Calculated properties

Crystal, Symmetry, System, Theory, Remark, Result, measured
TaSeS₂, P2₁/m, -, vdW-DF3-opt2, -, density ρ 6.81 g/cm3; energy above the convex hull of competing phases 28 meV atom⁻¹; N(EF) 0.08 per eV per atom, -
BaHF, P4/nmm, compare: mixture, PBEsol, -, PBEsol equilibrium volume 16.89 Å3/atom; formation energy calculated with the PBEsol functional -2.172 eV atom⁻¹, -
Ac₂TiGe₂O₉, I222, -, r2SCAN, -, εs 21.6, -
BaBeSiO4, R3, -, r2SCAN, -, ΔEf -3.18 eV atom⁻¹, -
niobium dioxide, P2₁/c, -, r2SCAN, -, ΔEf -2.79 eV atom⁻¹, NbO2 (I41/a): formation enthalpy -799.3 kJ/mol (298 K)
Al₂UO₆, C2/m, temperature: 300, r2SCAN, -, "maximum directional lattice thermal conductivity at 300 K from the Boltzmann transport equation with r2SCAN 19.78 W/(m K); 300 K lattice thermal conductivity (LTC) in the lowest-κ direction from r2SCAN Boltzmann transport calculations 9.84 W/(m K); lattice thermal conductivity anisotropy ratio κ_max/κ_min at 300 K (BTE, r2SCAN) 2.01; isotope-pure κph at T = 300 K, averaged over directions (BTE, r2SCAN) 14.71 W/(m K); r2SCAN Boltzmann-equation mean phonon linewidth relative to frequency at 300 K 1.5 %; coherence fraction κC/(κP + κC) at 300 K from r2SCAN BTE calculations 3 %", -
Hf₃Mo₃AlAs₂, P6̄2m, -, r2SCAN, the magnetic order is undecided, maximum magnetic moment on an individual atom 0.35 μB; volume magnetization μ0M 0.00 T; abs(P(EF)) 0.0 %; energy change from FM to the most stable non-FM ordering -0.8 meV per magnetic atom, -
YAu₉, P4/m, -, r2SCAN, -, magnetic moment 0.00 μB per atom, -
Ruddlesden–Popper Sr₃Ti₂O₇, -, -, r2SCAN, without LO-TO splitting, top zone-centre optical mode 689 cm^-1, -
ZrVGa, Cmcm, -, r2SCAN, -, magnetic moment 0.00 μB per atom, -
WSiSe4, Pca21, -, G0W0 with spin-orbit coupling, -, computed band gap Eg 1.78 eV, -
Mg₃Pt₂, P6/mmm, -, r²SCAN+rVV10, -, ΔEf -0.38 eV atom⁻¹, -